PBEsol predicts that Ta$_5$WCo$_6$ (Immm) has a mean atomic volume of 14 Å³/atom.
r²SCAN+D3(BJ) gives 1T-vanadium(IV) selenide (P$\bar{3}$m1) (P = 1.5 GPa) a calculated bandgap energy of 0.0 eV.
SevenNet-0 (machine-learned potential) gives Mg2HfBiO6 (magnesium hafnium bismuth oxide) (R3) a Voigt–Reuss–Hill shear modulus of 62.44 GPa, a Hill Young's modulus E$_H$ of 160.7 GPa, a second-order elastic constant C$_{11}$ of 224.8 GPa, a second-order elastic constant C$_{12}$ of 99.73 GPa, a second-order elastic constant C$_{13}$ of 78.97 GPa and a second-order elastic constant C$_{33}$ of 177.8 GPa.
r2SCAN gives MgPb$_3$Se$_2$Te$_2$ (Cmm2) a formation enthalpy of -0.7 eV per atom.